Simulation summary

Co4MnTa (F-43m) was studied in r2SCAN, where its wavelength at the reflectance minimum equals 410 nm and its reflectivity at the dip wavelength equals 51 %. Within r2SCAN, Pt2Rh3V4 (C2/m) is found to have an elastic stiffness constant C46 of 13.8 GPa. C11H11ClN4O2 (Cc) was studied in r²SCAN+rVV10, where its formation enthalpy equals -0.23 eV atom⁻¹. Within r²SCAN+rVV10, LiBaSbSe3 (Pbam) is found to have a mean Bader basin volume V_Bader of Li of 3.7 Å^3, a mean Bader basin volume V_Bader of Ba of 27.6 Å^3, a mean Bader basin volume V_Bader of Sb of 31.2 Å^3 and a mean Bader basin volume V_Bader of Se of 37.7 Å^3.